DFT results

HfZr3C2 in P-3m1 by r2SCAN -> unit cell dimension a 6.630 Å, cell parameter along the c axis 5.413 Å
Li2InGaS4 in I-4, Ge substituting for In, 1 in 4 by r2SCAN -> unit cell dimension a 5.635 Å, cell parameter along the c axis 10.73 Å, doped-site bond distance d_avg, averaged over the 4 nearest neighbours 2.416 Å, atomic volume change ΔΩ/Ω0 -0.395 %
Ba6Pt2Au in P-31m, Sr incorporated on the Ba sublattice (Sr_Ba), sublattice concentration 1/18 by r2SCAN -> unit cell dimension a 8.014 Å, cell parameter along the c axis 7.641 Å, doped-site bond distance d_avg, averaged over the 3 nearest neighbours 3.103 Å, atomic volume change ΔΩ/Ω0 -0.924 %
Co2Ni3Al2 in C2/m by PBEsol -> unit cell dimension a 7.609 Å, lattice parameter b 3.634 Å, cell parameter along the c axis 5.748 Å, crystal density 7.430 g/cc, average nearest-neighbor distance 2.396 Å, ∠(a, c) of the conventional cell 101.9 °
Ti2TaAl9 in P-1, Si incorporated on the Al sublattice (Si_Al) (site 3 of 4), sublattice concentration 1/18 by r2SCAN -> unit cell dimension a 5.062 Å, lattice parameter b 5.378 Å, cell parameter along the c axis 7.384 Å, doped-site bond distance d_avg, averaged over the 12 nearest neighbours 2.792 Å, atomic volume change ΔΩ/Ω0 -0.914 %
Ag2In2GaSn3 in C222 by r2SCAN (remark: doubtful: the k-mesh, or the interpolation on it, may be too coarse) -> unit cell dimension a 6.177 Å, lattice parameter b 8.935 Å, cell parameter along the c axis 6.757 Å
Zr2NbRh in P4/mmm by r2SCAN -> unit cell dimension a 3.315 Å, cell parameter along the c axis 6.879 Å, crystal density 8.308 g/cc, average nearest-neighbor distance 2.882 Å, shortest interatomic distance d_min 2.856 Å
SrGa2S2Se2 in Cccm by HSE06 -> unit cell dimension a 6.178 Å, lattice parameter b 10.78 Å, cell parameter along the c axis 10.81 Å
Ta2CuAl5 in P4/mmm by r2SCAN -> unit cell dimension a 3.805 Å, cell parameter along the c axis 8.544 Å
SiBi4Te7 in P-3m1, Sb substituting for Bi (site 1 of 2), 1 in 16 by r²SCAN+rVV10 -> unit cell dimension a 4.330 Å, cell parameter along the c axis 24.44 Å, doped-site bond distance d_avg, averaged over the 6 nearest neighbours 3.130 Å, atomic volume change ΔΩ/Ω0 -0.158 %
Hf3S2SeTe3 in Cm, Bi incorporated on the Hf sublattice (Bi_Hf) (next to 2 S, 1 Se and 3 Te), sublattice concentration 1/9 by r²SCAN+D3(BJ) -> unit cell dimension a 14.91 Å, lattice parameter b 3.836 Å, cell parameter along the c axis 9.238 Å, doped-site bond distance d_avg, averaged over the 6 nearest neighbours 2.942 Å, atomic volume change ΔΩ/Ω0 2.031 %
NbV4Pt5 in P4/mmm, Au substituting for Pt (site 3 of 3), 20% Au by r2SCAN -> unit cell dimension a 2.718 Å, cell parameter along the c axis 19.86 Å, doped-site bond distance d_avg, averaged over the 12 nearest neighbours 2.787 Å, atomic volume change ΔΩ/Ω0 1.654 %
Hf3NbMo2N6 in R3, Ta incorporated on the Nb sublattice (Ta_Nb), sublattice concentration 1/4 by r2SCAN -> unit cell dimension a 5.158 Å, cell parameter along the c axis 17.33 Å, doped-site bond distance d_avg, averaged over the 6 nearest neighbours 2.211 Å, atomic volume change ΔΩ/Ω0 -0.033 %
In9SnBi2 in P4/mmm by PBEsol -> unit cell dimension a 4.720 Å, cell parameter along the c axis 14.50 Å
TaCuZn2 in P4mm, In incorporated on the Zn sublattice (In_Zn) (next to 4 Ta and 8 Zn), sublattice concentration 1/16 by r2SCAN -> unit cell dimension a 2.838 Å, cell parameter along the c axis 7.182 Å, doped-site bond distance d_avg, averaged over the 12 nearest neighbours 2.850 Å, atomic volume change ΔΩ/Ω0 1.897 %
GaAl2BP4 in P3m1 by r2SCAN -> unit cell dimension a 3.696 Å, cell parameter along the c axis 12.34 Å